Computed values

WC gives Co6Pd (space group P-3m1, no. 164) (+1.5% (0001) biaxial strain) a calculated band gap of 0.00 eV.
PET-MAD-S 1.6 (machine-learned potential) predicts that Rb5AuSe3 (space group P-62m, no. 189) (same cell size and shape as Rb5AgSe3) has an elastic constant C11 of 24.26 GPa, an elastic constant C12 of 20.27 GPa, an elastic constant C13 of 0.12 GPa, an elastic constant C33 of 17.80 GPa and an elastic constant C44 of -1.06 GPa.
DFT (PBE) predicts that PtNiSi2 (space group Pmn2_1, no. 31) has a density of states within about 0.2 eV of the Fermi level of 0.268 states/eV per atom.
revPBE gives B2 RuTi an elastic constant C44 of 87.28 GPa, a Poisson's ratio (Hill average) of 0.280, a longitudinal speed of sound in a polycrystal of 6.506 km/s, a transverse speed of sound in a polycrystal of 3.598 km/s and an elastic Debye temperature of 485.0 K.
DFT (PBEsol) gives α-elemental iron a bulk modulus of 226 GPa. Measurements on it find a bulk modulus of 170 GPa (293 K).
LAK gives Ge3Si (space group P3m1) a formation energy of 0.04 eV per atom.
r2SCAN meta-GGA predicts that SnGe (space group P6_3/mmc, no. 194) has a volume of 24.0 Å³ per atom.
r2SCAN meta-GGA predicts that MnO2 (space group P42nm) (at 12 GPa) (remark: doubtful) has a hole mass (harmonic mean over directions) of 1.650 m_e.
DFT (PBE) predicts that Ag3NbS2Te2 (space group Cmm2) has a formation energy of -0.24 eV per atom.
PBE+D3(BJ) gives InNbP2I2 (space group P2/m, no. 10) (external pressure of 1.5 GPa) a longest distance from Nb to its first shell of neighbours of 2.439 Å and a change in volume of -3.907 %.
MACE-MPA-0+D3(BJ) (machine-learned potential) gives ScSi2TaO8 (space group I-4m2, no. 119) (ε_[001] = +1%, uniaxial) an energy relative to the unstrained cell of 1.245 meV/atom and a uniaxial stress, positive in tension of 3.744 GPa.
DFT (PBE) predicts that InGa2P2As (space group I-4m2, no. 119) has a formation energy of -0.32 eV per atom.
r2SCAN meta-GGA gives Ti2Ga (space group P6_3/mmc, no. 194) (external pressure of 7.5 GPa) a density of states within about 0.2 eV of the Fermi level of 1.016 states/eV per atom.
PET-MAD-S 1.6 (machine-learned potential) gives C15 SrPd2 (space group Fd-3m) (on the lattice of SrRh2) (remark: without LO-TO splitting) a highest zone-center phonon frequency of 256 cm⁻¹.
DFT (PBEsol) gives 2H-CuGaO2 (space group P63/mmc) (+1% biaxial strain in the (0001) plane) a lattice constant a of 3.000 Å, a lattice constant c of 11.36 Å, a density of 6.200 g/cm³, a mean distance to the nearest neighbour of 1.879 Å, a shortest distance from O to its first shell of neighbours of 1.839 Å and a longest distance from O to its first shell of neighbours of 2.000 Å. Measurements on unstrained CuGaO2 (R-3m) find a density of 6.034 g/cm³ (X-ray).
r2SCAN meta-GGA gives TiGe3O8 (space group C2/m, no. 12) (-1% (010) biaxial strain) a mean electron effective mass of 1.41 electron masses.